DFT results

With r2SCAN ΔSCF on r2SCAN+rVV10 geometries, we obtain for an O atom (bonded to C; O-C 1.14 Å; one of 2 alike) of intact adsorbed Cr(CO)6 on hydroxylated monoclinic HfO₂(1̄11) surface (2.3 terminal OH/nm², 2.3 bridging OH/nm²) (coverage 0.76 per nm²) (remark: not checked against measurements; a bond of the surface opens; less sure, as electrons probably drifted into a level that the hole pulls down) an O 1s core-level shift (CLS) from the line of O bound to C in gas-phase Cr(CO)₆ of -1.44 eV and a final-state relaxation contribution to the O 1s chemical shift from oxygen bonded to carbon in the free Cr(CO)₆ molecule of -0.99 eV.
With PBEsol ΔSCF on HSE06 geometries, we obtain for an O atom (bonded to 1 Al at 1.81 Å, 1 Ga at 1.82 Å and 1 In at 2.24 Å; 1.9 Å from the defect's centre; 0.6 Å into the amorphous InGa3Zn2O8 from the interface) at an O vacancy (charge +2; 0.2 Å into the amorphous InGa3Zn2O8 from the interface) in a stack of Al₂O₃ on InGa₃Zn₂O₈ (both amorphous) (remark: atoms' shifts narrowly missed their lab check; one small model of the interface; includes a wider rearrangement of the stack) an O 1s core-level shift (CLS) referenced to the same atom in the defect-free cell of 0.19 eV, an O 1s chemical shift due to initial-state effects, relative to the same atom in the defect-free system of 0.01 eV and a final-state term of ΔEB(O 1s) relative to the same atom in the defect-free model of 0.18 eV.
With r2SCAN ΔSCF, we obtain for an O atom (of a hydroxyl; neighbours Ga at 1.86 Å (which has 4 O), Ga at 1.88 Å (5 O); H at 0.994 Å; 0.99 Å from the defect) at interstitial H (charge +1; as a hydroxyl; nearest metals Ga at 2.5 Å, Ga at 2.6 Å, Ga at 2.8 Å, Ga at 2.9 Å and In at 3.1 Å) in amorphous In-Ga oxide (In:Ga = 1:2) (remark: a learned potential made the glass; includes a lasting rearrangement of the glass; without the cell's charged background, about 0.2 eV higher per unit of positive charge) an O 1s core-level shift (CLS) from the mean O binding energy in the pristine film of 1.60 eV.
With PBEsol ΔSCF on r2SCAN+rVV10 geometries, we obtain for an O atom (in a molecule with no bond to the surface; bonded to C and Si) of intact adsorbed SiMe3(OMe) on Ru(0001)-(2×2) with 0.25 ML of O in hcp sites (coverage 0.99 per nm²) (remark: not checked against measurements) a core-level O 1s binding-energy shift (relative to O bonded to C and Si in gaseous SiMe3(OMe), after adding the adsorbate-free surface's work function) of -0.40 eV.
Calculations on an O atom (neighbours Zn at 1.94 Å (which has 4 O), Zn at 2.05 Å (4 O), In at 2.07 Å (5 O), Zn at 2.13 Å (4 O); 1.94 Å from the defect) at an O vacancy (charge +2; the missing O was bonded to 1 In, 1 Ga and 1 Zn; nearest metals Zn at 1.9 Å, In at 2.2 Å, Zn at 2.5 Å, Ga at 3.1 Å and Zn at 3.4 Å) in a-InGaZnO₄ obtained at a quenching rate of 270 K ps⁻¹ with LAK ΔSCF on r2SCAN geometries (remark: not checked against measurements; a learned potential made the glass; includes a lasting rearrangement of the glass; without the cell's charged background, about 0.2 eV higher per unit of positive charge) yield an O 1s core-level shift (CLS) from the mean O binding energy in the pristine film of 0.15 eV.
With r2SCAN ΔSCF, we obtain for an O atom (neighbours Ga at 1.84 Å (which has 4 O), In at 2.17 Å (5 O), In at 2.44 Å (6 O), In at 2.49 Å (5 O); 2.49 Å from the defect) at an O vacancy with one H 2.1 Å away (charge -1; as H on metal; the missing O was bonded to 1 In and 2 Ga; the metals nearest to the vacant site are Ga at 1.6 Å, Ga at 1.6 Å, In at 2.3 Å, Ga at 3.5 Å and Ga at 3.8 Å) in a-InGaZnO (In:Ga:Zn = 2:3:1) (remark: not checked against measurements; a learned potential made the glass; metals trap two of the electrons, and in HSE06 such forms are almost never as stable as charge +1; without the cell's charged background, about 0.2 eV higher per unit of positive charge) an O 1s core-level shift (CLS) from the mean O binding energy in the pristine film of -0.34 eV.
With PBEsol ΔSCF on HSE06 geometries, we obtain for an O atom (bonded to 1 Si at 1.60 Å and 1 Hf at 1.97 Å with an angle of 136°; 2.5 Å from the defect's centre; 0.8 Å into the amorphous SiO2 from the interface) at interstitial H (charge -1; 1.5 Å into the amorphous SiO2 from the interface) in a stack of monoclinic HfO₂(001)/amorphous SiO₂ stack (remark: atoms' shifts narrowly missed their lab check; one small model of the interface; atoms move off their sites) an O 1s core-level shift (CLS) referenced to the same atom in the defect-free cell of -0.39 eV, an O 1s chemical shift due to initial-state effects, relative to the same atom in the defect-free system of -0.38 eV and a final-state term of ΔEB(O 1s) relative to the same atom in the defect-free model of -0.01 eV.
With LAK ΔSCF on r2SCAN geometries, we obtain for an O atom (of a hydroxyl; neighbours Ga at 1.94 Å (which has 4 O), In at 2.20 Å (3 O), In at 2.32 Å (6 O); H at 1.019 Å; 1.02 Å from the defect) at interstitial H (charge -1; as a hydroxyl; nearest metals Ga at 2.5 Å, Ga at 2.5 Å, In at 2.6 Å, In at 2.7 Å and In at 2.8 Å) in a-InGaZnO (In:Ga:Zn = 4:1:1) (remark: a learned potential made the glass; the structure isn't a minimum in HSE06; metals trap two of the electrons, and in HSE06 such forms are almost never as stable as charge +1; without the cell's charged background, about 0.2 eV higher per unit of positive charge) an O 1s core-level shift (CLS) from the mean O binding energy in the pristine film of 2.07 eV.
Calculations on an O atom (neighbours Ga at 1.93 Å (which has 4 O), Zn at 2.02 Å (4 O), Zn at 2.02 Å (4 O), In at 2.11 Å (4 O); 3.98 Å from the defect) at an O vacancy (charge 0; the missing O was bonded to 1 In, 2 Ga and 1 Zn; nearest metals In at 1.6 Å, Ga at 2.0 Å, Zn at 2.1 Å, Ga at 2.2 Å and Zn at 3.6 Å) in a-InGaZnO (In:Ga:Zn = 1:3:2) with LAK ΔSCF on r2SCAN geometries (remark: not checked against measurements; a learned potential made the glass) yield an O 1s core-level shift (CLS) from the mean O binding energy in the pristine film of 0.24 eV.
Calculations on an O atom (bonded to 3 La at 2.31 to 2.36 Å; 3.9 Å from the defect's centre; 6.3 Å into the amorphous La2O3 from the interface) at an O vacancy (charge +2; 3.5 Å into the amorphous La2O3 from the interface) in a stack of amorphous La2O3 on amorphous HfO2 with r2SCAN ΔSCF on HSE06 geometries (remark: atoms' shifts narrowly missed their lab check; one small model of the interface; includes a wider rearrangement of the stack) yield an O 1s core-level shift (CLS) referenced to the same atom in the defect-free cell of 0.25 eV.
Calculations on an O atom (of a hydroxyl; neighbours In at 2.14 Å (which has 6 O), In at 2.25 Å (6 O), In at 2.30 Å (6 O); H at 0.989 Å; 0.99 Å from the defect) at interstitial H (charge +1; as a hydroxyl; nearest metals In at 2.4 Å, In at 2.6 Å, In at 2.7 Å, In at 2.8 Å and In at 3.1 Å) in amorphous In-Ga-Zn oxide (In:Ga:Zn = 10:1:1) with HSE06 ΔSCF on r2SCAN geometries (remark: a learned potential made the glass; without the cell's charged background, about 0.2 eV higher per unit of positive charge) yield an O 1s core-level shift (CLS) from the mean O binding energy in the pristine film of 1.92 eV.
With LAK ΔSCF on r2SCAN geometries, we obtain for an O atom (neighbours In at 2.03 Å (which has 5 O), In at 2.07 Å (5 O), In at 2.13 Å (5 O); 3.86 Å from the defect) at an O vacancy with one H 2.3 Å away (charge -1; as H on metal; the missing O was bonded to 1 In and 2 Zn; the metals nearest to the vacant site are Zn at 1.5 Å, Zn at 1.6 Å, In at 1.8 Å, In at 3.0 Å and In at 3.7 Å) in amorphous indium-zinc oxide (5:1 In:Zn) (remark: not checked against measurements; a learned potential made the glass; it may ionize in a larger cell; metals trap two of the electrons, and in HSE06 such forms are almost never as stable as charge +1; without the cell's charged background, about 0.2 eV higher per unit of positive charge) an O 1s core-level shift (CLS) from the mean O binding energy in the pristine film of -0.05 eV.
Calculations on an O atom (bonded to 1 Al at 1.78 Å, 2 Mo at 2.02 to 2.15 Å and 1 La at 2.35 Å; bonded to the added La; 1.4 Å outside the electrode's outer plane) at La on Mo's site (0.6 Å outside the electrode's outer plane) in a stack of amorphous Al2O3 between Mo(110) electrodes with 6.2 more O per nm² with LAK ΔSCF on r2SCAN geometries (remark: atoms' shifts narrowly missed their lab check; one small model of the interface; the stack has a lower, rebuilt form) yield an O 1s core-level shift (CLS) referenced to the same atom in the defect-free cell of -0.05 eV.
Calculations on an O atom (in ClHO2V; bonded to H and V; accepting an H bond from O, donating an H bond to O) of the adsorbed product of the step O-VOCl2* + H2O → O-VOCl(OH)* + HCl (earlier: VOCl3 binds at O-H and loses Cl as HCl) on α-cristobalite SiO2(101) with 4.9 single silanols per nm² (coverage 0.61 per nm²) with r2SCAN ΔSCF on r2SCAN+rVV10 geometries (remark: not checked against measurements; the product may have lower forms) yield an O 1s core-level shift (CLS) from the line of O bound to V in gas-phase VOCl₃ of -0.67 eV, an initial-state contribution to the oxygen 1s chemical shift from oxygen bonded to vanadium in VOCl₃ vapour of -0.69 eV and a final-state relaxation contribution to the O 1s chemical shift from oxygen bonded to vanadium in the free VOCl₃ molecule of 0.02 eV.
Calculations on an O atom (of a hydroxyl; neighbours Ga at 1.88 Å (which has 4 O), Ga at 1.94 Å (5 O); H at 0.976 Å; 0.98 Å from the defect) at interstitial H (charge +1; as a hydroxyl; nearest metals Ga at 2.5 Å, Ga at 2.5 Å, Ga at 2.8 Å, Ga at 2.9 Å and Ga at 3.2 Å) in amorphous form of Ga₂O₃ with LAK ΔSCF on r2SCAN geometries (remark: a learned potential made the glass; includes a lasting rearrangement of the glass; without the cell's charged background, about 0.2 eV higher per unit of positive charge) yield an O 1s core-level shift (CLS) from the mean O binding energy in the pristine film of 1.82 eV.
With PBEsol ΔSCF on HSE06 geometries, we obtain for an O atom (bonded to 3 Al at 1.73 to 1.87 Å; 4.8 Å from the defect's centre; 4.2 Å into the amorphous Al2O3 from the interface) at an O vacancy (charge 0; 3.1 Å into the amorphous Al2O3 from the interface) in a stack of HfO₂ on Al₂O₃ (both amorphous) (remark: atoms' shifts narrowly missed their lab check; one small model of the interface) an O 1s core-level shift (CLS) referenced to the same atom in the defect-free cell of -0.07 eV, an O 1s chemical shift due to initial-state effects, relative to the same atom in the defect-free system of -0.11 eV and a final-state term of ΔEB(O 1s) relative to the same atom in the defect-free model of 0.04 eV.
With HSE06 ΔSCF on r2SCAN geometries, we obtain for an O atom (of a hydroxyl; neighbours Ga at 1.94 Å (which has 4 O), Zn at 2.11 Å (4 O), Zn at 2.14 Å (4 O); H at 0.974 Å; 0.97 Å from the defect) at interstitial H (charge +1; as a hydroxyl; nearest metals Ga at 2.4 Å, Zn at 2.5 Å, Zn at 2.6 Å, Ga at 2.8 Å and Ga at 3.1 Å) in amorphous gallium-zinc oxide (2:1 Ga:Zn) (remark: a learned potential made the glass; without the cell's charged background, about 0.2 eV higher per unit of positive charge) an O 1s core-level shift (CLS) from the mean O binding energy in the pristine film of 2.45 eV.
Calculations on an O atom (bonded to C and Si, and to Cu of the surface; one of 2 alike) of intact adsorbed SiMe2(OMe)2 on pristine copper (111) substrate (coverage 1.14 per nm²) with RPBE ΔSCF on r2SCAN+rVV10 geometries (remark: not checked against measurements; the hole is probably overscreened in this small cell) yield a core-level O 1s binding-energy shift (relative to O bonded to C and Si in gaseous SiMe2(OMe)2, after adding the adsorbate-free surface's work function) of -0.20 eV.
Calculations on an O atom (neighbours Zn at 1.93 Å (which has 4 O), In at 2.09 Å (6 O), In at 2.13 Å (5 O); 2.51 Å from the defect) at an O vacancy with one H 2.6 Å away (charge -1; as H on metal; the missing O was bonded to 2 In and 2 Zn; the metals nearest to the vacant site are Zn at 1.6 Å, In at 1.9 Å, In at 2.1 Å, Zn at 2.5 Å and Zn at 3.5 Å) in a-InGaZnO (In:Ga:Zn = 2:1:1) with r2SCAN ΔSCF (remark: not checked against measurements; a learned potential made the glass; metals trap two of the electrons, and in HSE06 such forms are almost never as stable as charge +1; without the cell's charged background, about 0.2 eV higher per unit of positive charge) yield an O 1s core-level shift (CLS) from the mean O binding energy in the pristine film of -0.64 eV.
Calculations on an O atom (in MoO2; bonded to Mo) of the adsorbed product of the step MoO2Cl* → MoO2* + Cl* (earlier: MoO2Cl2 dissociates at its bond to Cl) on bare Ge(100), with buckled dimers (p(2×2)) (coverage 0.78 per nm²) with HSE06 ΔSCF on r2SCAN+rVV10 geometries (remark: not checked against measurements; the product may have lower forms; less sure, as electrons probably drifted into a level that the hole pulls down) yield an O 1s core-level shift (CLS) from the line of O bound to Mo in gas-phase MoO₂Cl₂ of -3.76 eV.
With LAK ΔSCF on r2SCAN geometries, we obtain for an O atom (neighbours Ga at 1.80 Å (which has 4 O), In at 2.15 Å (6 O), In at 2.16 Å (6 O); 3.25 Å from the defect) at an O vacancy holding two H (charge 0; as two H on metals; the missing O was bonded to 2 In and 2 Ga; nearest metals Ga at 2.0 Å, Ga at 2.0 Å, In at 2.6 Å, In at 2.6 Å and Ga at 3.5 Å) in amorphous indium-gallium oxide (2:1 In:Ga) (remark: not checked against measurements; a learned potential made the glass) an O 1s core-level shift (CLS) from the mean O binding energy in the pristine film of 0.09 eV.
With r2SCAN ΔSCF, we obtain for the complex formed by Si substituting for Hf and C substituting for O in HfZrO₄ [Pc, monoclinic] (polar orthorhombic phase, Hf and Zr in alternate (001) planes, charge +2, on the O site with 2 Hf at 2.12 to 2.24 Å and 2 Zr at 2.15 to 2.26 Å, atom: O with 1 Si at 1.69 Å, 1 Zr at 2.19 Å and 1 Hf at 2.25 Å, 1.7 Å from the defect) (remark: such values missed their lab check) an O 1s core-level shift relative to the same site in the perfect crystal of 0.87 eV, an O 1s XPS chemical shift vs. the mean of all oxygen sites in the defect-free crystal of 0.65 eV, an O 1s BE shift due to initial-state effects, relative to the same lattice site in the pristine bulk of 0.58 eV and a ΔEB(O 1s) due to final-state effects (vs. the same site in the pristine host) of 0.29 eV.
Calculations on an O atom (bonded to 2 Al at 1.71 to 1.75 Å and 1 In at 2.16 Å; 2.9 Å from the defect's centre; 0.9 Å into the amorphous In3GaZn2O8 from the interface) at an O vacancy (charge +2; 1.2 Å into the amorphous Al2O3 from the interface) in a stack of Al₂O₃ on In₃GaZn₂O₈ (both amorphous) with HSE06 ΔSCF (remark: atoms' shifts narrowly missed their lab check; one small model of the interface; includes a wider rearrangement of the stack) yield an EB − ⟨EB⟩ for O 1s (average taken inside the amorphous In₃GaZn₂O₈ without the defect) of 0.94 eV.
Calculations on an O atom (bonded to 2 Ga at 1.83 to 2.12 Å and 2 Zn at 2.00 to 2.03 Å; 1.8 Å from the defect's centre; 3.8 Å into the amorphous InGaZnO4 from the interface) at an O vacancy (charge +2; 3.9 Å into the amorphous InGaZnO4 from the interface) in a stack of Al₂O₃ on InGaZnO₄ (both amorphous) with r2SCAN ΔSCF on HSE06 geometries (remark: atoms' shifts narrowly missed their lab check; one small model of the interface; includes a wider rearrangement of the stack; an unsure alignment) yield an O 1s core-level shift (CLS) referenced to the same atom in the defect-free cell of 0.35 eV.
With HSE06 ΔSCF, we obtain for an O atom (bonded to 1 H at 1.05 Å and 2 Al at 1.77 to 1.81 Å; bonded to the added H; 0.6 Å into the amorphous Al2O3 from the interface) at an O vacancy with added H (charge +3; 0.6 Å into the amorphous Al2O3 from the interface) in a stack of Al₂O₃ on SiO₂ (both amorphous) (remark: atoms' shifts narrowly missed their lab check; one small model of the interface; includes a wider rearrangement of the stack; atoms move off their sites; the passivant doesn't stay bonded at the defect) an O 1s core-level shift (CLS) referenced to the same atom in the defect-free cell of 4.34 eV.
Calculations on an O atom (neighbours In at 2.14 Å (which has 4 O), In at 2.21 Å (6 O), In at 2.27 Å (5 O), In at 2.27 Å (6 O); 2.16 Å from the defect) at an O vacancy (charge +2; the missing O was bonded to 3 In and 1 Ga; nearest metals In at 2.1 Å, In at 2.2 Å, In at 2.6 Å, Ga at 2.6 Å and In at 3.6 Å) in amorphous indium-gallium oxide (3:1 In:Ga) with HSE06 ΔSCF on r2SCAN geometries (remark: not checked against measurements; a learned potential made the glass; without the cell's charged background, about 0.2 eV higher per unit of positive charge) yield an O 1s core-level shift (CLS) from the mean O binding energy in the pristine film of 0.60 eV.
Calculations on the complex formed by H at an interstitial site and La substituting for Zr in zircon-type ZrSiO₄ (charge 0, atom: O with 1 H at 0.99 Å, 1 Si at 1.70 Å, 1 Zr at 2.37 Å and 1 La at 2.59 Å, 1.0 Å from the defect) with r2SCAN ΔSCF (remark: such values missed their lab check) yield an O 1s BE shift vs. pristine crystal of 2.37 eV, an initial-state term of ΔEB(O 1s) (defective minus perfect crystal) of 1.77 eV and a core-hole screening component of the oxygen 1s XPS chemical shift vs. the defect-free crystal of 0.60 eV.
With HSE06 ΔSCF, we obtain for an O atom (bonded to 1 Ga at 1.94 Å, 2 In at 2.20 to 2.24 Å and 1 Hf at 2.37 Å; 4.3 Å from the defect's centre; 1.1 Å into the amorphous In3GaZn2O8 from the interface) at an O vacancy (charge +2; 0.5 Å into the amorphous In3GaZn2O8 from the interface) in a stack of HfO₂ on In₃GaZn₂O₈ (both amorphous) (remark: atoms' shifts narrowly missed their lab check; one small model of the interface; includes a wider rearrangement of the stack) an O 1s core-level shift (CLS) referenced to the same atom in the defect-free cell of 0.70 eV.
With LAK ΔSCF on r2SCAN geometries, we obtain for an O atom (neighbours Zn at 1.99 Å (which has 3 O), Zn at 2.06 Å (4 O), In at 2.12 Å (5 O), In at 2.19 Å (6 O); 2.0 Å from the defect) at an O vacancy (charge 0; the missing O was bonded to 3 In and 1 Zn; nearest metals In at 1.8 Å, In at 2.0 Å, Zn at 2.5 Å, In at 2.7 Å and In at 3.5 Å) in amorphous indium-zinc oxide (1:3 In:Zn) (remark: not checked against measurements; a learned potential made the glass; it may ionize in a larger cell) an O 1s core-level shift (CLS) from the mean O binding energy in the pristine film of 0.13 eV.
Calculations on an O atom (of a hydroxyl; neighbours Ga at 1.89 Å (which has 4 O), Ga at 2.03 Å (6 O); H at 0.974 Å; 0.97 Å from the defect) at interstitial H (charge +1; as a hydroxyl; nearest metals Ga at 2.3 Å, Ga at 2.5 Å, Ga at 2.5 Å, Ga at 2.7 Å and Ga at 3.2 Å) in amorphous In-Ga oxide (In:Ga = 1:5) with HSE06 ΔSCF on r2SCAN geometries (remark: a learned potential made the glass; without the cell's charged background, about 0.2 eV higher per unit of positive charge) yield an O 1s core-level shift (CLS) from the mean O binding energy in the pristine film of 1.52 eV.
Calculations on an O atom (in ClMoO2; bonded to Mo, and to Ti of the surface) of the adsorbed product of the step O-H* + MoO2Cl2 → O-MoO2Cl* + HCl on hydroxylated anatase TiO2(001), with 4.7 terminal OH per nm² (coverage 0.78 per nm²) with PBEsol ΔSCF on r2SCAN+rVV10 geometries (remark: its lab check passed, but had no case like this; the real surface's full reconstruction is left out; the product may have lower forms) yield an O 1s binding energy shift relative to the substrate peak of 0.77 eV.
Calculations on an O atom (bonded to 2 Si at 1.61 to 1.66 Å with an angle of 134°; 2.6 Å from the defect's centre; 3.7 Å into the amorphous SiO2 from the electrode's outer plane) at an O vacancy (3.9 Å into the amorphous SiO2 from the electrode's outer plane) in a stack of TiN(001)–amorphous SiO₂–TiN(001) junction with O added at an areal density of 1.7 nm⁻² with LAK ΔSCF on r2SCAN geometries (remark: atoms' shifts narrowly missed their lab check; one small model of the interface) yield an O 1s core-level shift (CLS) referenced to the same atom in the defect-free cell of -0.37 eV.